PBE gives a Ni substitutional on Ir (Ni<sub>Ir</sub>) in cubic Laves phase YIr<sub>2</sub> (1 of 16 replaced) an average DOS within approximately ±0.4 eV of the Fermi level of 0.699 states/eV per atom.
PBEsol predicts that a Cl substitutional on O (Cl<sub>O</sub>) (next to 4 Ni) in AuNiO<sub>2</sub> [No. 115] (6.25% Cl doping) has an average DOS within approximately ±0.4 eV of the Fermi level of 0.639 states/eV per atom.
PBEsol gives a Sn substitutional on Si (Sn<sub>Si</sub>) in Hf<sub>2</sub>CSi [No. 44] (25% Sn doping) an average DOS within approximately ±0.4 eV of the Fermi level of 0.619 states/eV per atom.
PBE gives an As substitutional on Ge (As<sub>Ge</sub>) (site 2 of 2) in SnSi<sub>4</sub>C<sub>3</sub>Ge<sub>2</sub> [No. 8] (1 of 6 replaced) an average DOS within approximately ±0.4 eV of the Fermi level of 0.189 states/eV per atom.
r2SCAN+rVV10 gives a neutral Se-on-W antisite (Se<sub>W</sub>) in NbWS<sub>2</sub>Se<sub>2</sub> [No. 187] (24-atom supercell) an average DOS within approximately ±0.4 eV of the Fermi level of 0.474 states/eV per atom.
LDA gives a neutral O vacancy (V<sub>O</sub>) in rutile iridium dioxide (24-atom supercell) an average DOS within approximately ±0.4 eV of the Fermi level of 0.483 states/eV per atom.
r²SCAN gives ZrBr3 [P63/mcm] (remark: doubtful) an average DOS within approximately ±0.4 eV of the Fermi level of 0.229 states/eV per atom.
vdW-DF predicts that NbMo<sub>2</sub>S<sub>6</sub> [No. 8] (remark: doubtful) has an average DOS within approximately ±0.4 eV of the Fermi level of 0.335 states/eV per atom.
rev-vdW-DF2 gives a vanadium substitutional on Pb in TiPbS<sub>2</sub>Se<sub>2</sub> [No. 156] (1 of 4 replaced) an average DOS within approximately ±0.4 eV of the Fermi level of 0.476 states/eV per atom.
revPBE predicts that SrHg [R-3m] has an average DOS within approximately ±0.4 eV of the Fermi level of 0.614 states/eV per atom, a direction-averaged Drude plasma frequency of 5.148 eV, a basal-plane Drude plasma energy ħω_p of 5.161 eV, a Drude plasma frequency for light polarized along c of 5.122 eV, a mean ρ<sub>0</sub> × λ over crystal directions of 15.29 10⁻¹⁶ Ω m² and a (ρλ)_ab of 15.34 10⁻¹⁶ Ω m².
r²SCAN predicts that low-temperature Ni<sub>3</sub>Sn<sub>2</sub> has an average DOS within approximately ±0.4 eV of the Fermi level of 0.532 states/eV per atom.
r2SCAN+rVV10 gives a neutral Sb vacancy (V<sub>Sb</sub>) in AlBNSb [No. 160] (28-atom supercell) an average DOS within approximately ±0.4 eV of the Fermi level of 0.103 states/eV per atom.
r²SCAN gives Se substituting for N in Ti2CN [R-3m] (25% Se) an average DOS within approximately ±0.4 eV of the Fermi level of 0.351 states/eV per atom.
LAK gives a neutral Ni vacancy (Vac<sub>Ni</sub>) in V<sub>2</sub>CoNiSi<sub>2</sub> [No. 160] (24-atom supercell) (remark: doubtful) an average DOS within approximately ±0.4 eV of the Fermi level of 0.406 states/eV per atom.
PBE predicts that an Al substitutional on Be (Al<sub>Be</sub>) in antifluorite diberyllium boride (1 of 32 replaced) has an average DOS within approximately ±0.4 eV of the Fermi level of 0.256 states/eV per atom.
PBEsol gives Fe<sub>5</sub>Co<sub>2</sub>Pt<sub>2</sub>Ni [No. 10] (remark: doubtful) an average DOS within approximately ±0.4 eV of the Fermi level of 0.887 states/eV per atom and a degree of spin polarisation around E<sub>F</sub> of -42.51 %.